DFT results

r2SCAN+U gives triclinic Li$_5$Al$_3$V$_2$O$_{10}$ (P1, #1) a density ρ of 3.80 g/cm³ and a formation energy ΔE$_{cp}$ relative to the most competing phases of 37 meV per atom.
r²SCAN gives tetragonal Lu$_2$RuTe$_2$ (I$\bar{4}$2d, #122) a density ρ of 9.40 g/cm³, a formation energy ΔE$_{cp}$ relative to the most competing phases of 197 meV per atom, an atomization energy per atom of 4.88 eV per atom and a density of states at the Fermi level of 0.07 per eV per atom.
r2SCAN+rVV10 predicts that Cs2RhO3 (Immm) has a density ρ of 5.50 g/cm³, an atomization energy per atom of 3.87 eV per atom and a density of states at the Fermi level of 0.273 per eV per atom.
r²SCAN gives hexagonal ScOsGe (P$\bar{6}$2m, #189) a density ρ of 10.62 g/cm³, an atomization energy per atom of 6.04 eV per atom and a density of states at the Fermi level of 0.23 per eV per atom.
r²SCAN gives tetragonal Lu$_2$Pd$_2$Pb (P4/mbm, #127) a density ρ of 12.02 g/cm³, an atomization energy per atom of 4.80 eV per atom and a density of states at the Fermi level of 0.517 per eV per atom.
r²SCAN predicts that rhombohedral BaLa$_2$O$_4$ (R$\bar{3}$m, #166) has a density ρ of 6.37 g/cm³, a formation energy ΔE$_{cp}$ relative to the most competing phases of 15 meV per atom and an atomization energy per atom of 6.45 eV per atom.
PBE gives In₃Pd₄Tm (P4/mmm) a density ρ of 10.46 g/cm³, a formation energy ΔE$_{cp}$ relative to the most competing phases of 16 meV per atom and a density of states at the Fermi level of 0.43 per eV per atom.
rev-vdW-DF2 gives Pd2TaS4 (P4/mmm) a density ρ of 6.25 g/cm³, a formation energy ΔE$_{cp}$ relative to the most competing phases of 276 meV per atom and a density of states at the Fermi level of 0.47 per eV per atom.
PBE gives cubic AgBa$_2$TaO$_6$ (Fm$\bar{3}$m, #225) a density ρ of 7.47 g/cm³, a formation energy ΔE$_{cp}$ relative to the most competing phases of 85 meV per atom, an atomization energy per atom of 5.52 eV per atom and a density of states at the Fermi level of 0.27 per eV per atom.
r2SCAN+rVV10 predicts that monoclinic InAl$_2$Cl$_5$F$_2$ (C2/m, #12) has a density ρ of 3.21 g/cm³, a formation energy ΔE$_{cp}$ relative to the most competing phases of 53 meV per atom and an atomization energy per atom of 4.05 eV per atom.
r²SCAN predicts that trigonal RaOs$_2$O$_6$ (P$\bar{3}$1m, #162) has a density ρ of 8.19 g/cm³, a formation energy ΔE$_{cp}$ relative to the most competing phases of -13 meV per atom and an atomization energy per atom of 5.50 eV per atom.
r2SCAN+U gives trigonal Ba$_2$NiWO$_6$ (P$\bar{3}$m1, #164) a density ρ of 6.99 g/cm³ and a formation energy ΔE$_{cp}$ relative to the most competing phases of 140 meV per atom.
r²SCAN gives tetragonal ordered In$_{0.2}$Al$_{0.8}$As (I$\bar{4}$, #82) a density ρ of 4.16 g/cm³, a formation energy ΔE$_{cp}$ relative to the most competing phases of 2 meV per atom and an atomization energy per atom of 3.69 eV per atom.
PBE predicts that MnIr3C (R3m) has a density ρ of 16.55 g/cm³, a formation energy ΔE$_{cp}$ relative to the most competing phases of 380 meV per atom, an atomization energy per atom of 6.51 eV per atom and a density of states at the Fermi level of 0.68 per eV per atom.
r²SCAN gives rhombohedral RhO(OH) (R3m, #160) a density ρ of 6.08 g/cm³ and a formation energy ΔE$_{cp}$ relative to the most competing phases of 48 meV per atom.
LDA predicts that trigonal Zr$_2$N$_2$S (P$\bar{3}$m1, #164) has a density ρ of 5.77 g/cm³.
PBE gives orthorhombic ZrFeSi (Pnma, #62) a density ρ of 6.51 g/cm³, a formation energy ΔE$_{cp}$ relative to the most competing phases of -35 meV per atom, an atomization energy per atom of 5.99 eV per atom and a density of states at the Fermi level of 0.44 per eV per atom.
PBE gives orthorhombic Be$_2$PN$_3$ (Cmc2$_1$, #36) a density ρ of 3.17 g/cm³, a formation energy ΔE$_{cp}$ relative to the most competing phases of -155 meV per atom and an atomization energy per atom of 5.44 eV per atom.
PBE gives orthorhombic Na$_2$(OH)I (Pnma, #62) a density ρ of 2.25 g/cm³, a formation energy ΔE$_{cp}$ relative to the most competing phases of 5 meV per atom and an atomization energy per atom of 3.07 eV per atom.
r²SCAN gives pyroxene CaMnGe$_2$O$_6$ a density ρ of 4.51 g/cm³, a formation energy ΔE$_{cp}$ relative to the most competing phases of -7 meV per atom and an atomization energy per atom of 5.24 eV per atom.
r²SCAN predicts that cubic KBH$_4$ (Pm$\bar{3}$n, #223) has a density ρ of 0.86 g/cm³, a formation energy ΔE$_{cp}$ relative to the most competing phases of 26 meV per atom and an atomization energy per atom of 3.16 eV per atom. Experimentally, KBH4 (Fm-3m) has a density of 1.17 g/cm³.
r²SCAN gives BaNi2P4 (Immm) a density ρ of 5.12 g/cm³, a formation energy ΔE$_{cp}$ relative to the most competing phases of -29 meV per atom, an atomization energy per atom of 4.32 eV per atom and a density of states at the Fermi level of 0.27 per eV per atom.
r²SCAN predicts that monoclinic YTh$_2$FeSb$_6$ (C2, #5) has a density ρ of 8.08 g/cm³, an atomization energy per atom of 4.37 eV per atom and a density of states at the Fermi level of 0.376 per eV per atom.
r²SCAN gives orthorhombic ordered Zr$_{0.5}$Ti$_{2.5}$BeN (Amm2, #38) a density ρ of 4.76 g/cm³, a formation energy ΔE$_{cp}$ relative to the most competing phases of 18 meV per atom, an atomization energy per atom of 5.56 eV per atom and a density of states at the Fermi level of 0.75 per eV per atom.
rev-vdW-DF2 gives H4S3Br2 (C2) a density ρ of 2.40 g/cm³ and a formation energy ΔE$_{cp}$ relative to the most competing phases of 92 meV per atom.
r²SCAN predicts that cubic MnO$_2$ (Pa$\bar{3}$, #205) has a density ρ of 5.67 g/cm³, a formation energy ΔE$_{cp}$ relative to the most competing phases of 169 meV per atom and an atomization energy per atom of 4.81 eV per atom. When MnO2 (phase not stated) is measured, the cohesive energy is 1299.1 kJ/mol (298.15 K, atomisation enthalpy at 298 K). When MnO2 (pyrolusite (beta, rutile type), P42/mnm) is measured, the density is 5 g/cm³ (approximate value).
r²SCAN predicts that Ca3Au (Pnma) has a density ρ of 4.00 g/cm³, an atomization energy per atom of 2.92 eV per atom and a density of states at the Fermi level of 0.87 per eV per atom.
r²SCAN gives orthorhombic SiONH (Pna2$_1$, #33) a density ρ of 2.25 g/cm³, a formation energy ΔE$_{cp}$ relative to the most competing phases of 18 meV per atom and an atomization energy per atom of 5.27 eV per atom.
r²SCAN gives tetragonal GdReO$_4$Br$_2$ (I$\bar{4}$m2, #119) a density ρ of 5.13 g/cm³ and an atomization energy per atom of 5.35 eV per atom.
r²SCAN gives RbMnZrF7 (Cmcm) a density ρ of 4.01 g/cm³, a formation energy ΔE$_{cp}$ relative to the most competing phases of -6 meV per atom and an atomization energy per atom of 5.14 eV per atom.
PBE gives hexagonal Tm$_2$WOs$_3$ (P6$_3$/mmc, #194) (no spin) a density ρ of 16.62 g/cm³ and a density of states at the Fermi level of 1.01 per eV per atom.
r²SCAN gives monoclinic LiP (P2$_1$/c, #14) a density ρ of 2.01 g/cm³, a formation energy ΔE$_{cp}$ relative to the most competing phases of -8 meV per atom and an atomization energy per atom of 3.09 eV per atom. As measured, LiP (P21/c) has a density of 2.022 g/cm³ (LiAs type, single crystal, X-ray density, X-ray diffraction).